With PBEsol+SOC, we obtain for a (111)-oriented film of Mn<sub>3</sub>Sb (about 9 Å thick, with Fe for the outermost Mn) a work function of 4.45 eV.